Calculated properties

According to DFT (PBEsol), HfO2:Nd (6.25 cat%) in the monoclinic P21/c phase with compensating V_O on 1.56% of sites (clamped to the polar phase's (001) plane at 0% biaxial strain, in its own lowest orientation, one quasi-random Hf30Nd2O63 cell) (remark: not checked against measurements) has a mean static permittivity (at fixed strain) of 18.6, a static permittivity normal to the film (at fixed strain, with its long axis along the film's normal and its twofold axis in the film's plane) of 15.7, a mean optical permittivity of 4.95, a lowest principal static permittivity (at fixed strain) of 15.4, a middle principal static permittivity (at fixed strain) of 19.8 and a highest principal static permittivity (at fixed strain) of 20.5.